r2SCAN+rVV10 run on clean (111) facet of Cu, reaction HfCp(NMe2)3 → C11H22HfN3* + H* (by C-H scission; HfCp(NMe2)3 = (cyclopentadienyl)tris(dimethylamido)hafnium) at a full inhibitor layer of 2,2,6,6-tetramethyl-3,5-heptanedione (enol) (bound by Hthd → C11H19O2* + ½ H2; 1.3 per nm²), less one molecule per cell,, 1.48 nm² cell (remark: the inhibitors move aside, over an unknown barrier) finished: net Bader charge of the reacting Cu atom at the TS = 0.06 e, net Bader charge of the reacting C atom at the TS = 0.60 e, net Bader charge of the reacting H atom at the TS = -0.26 e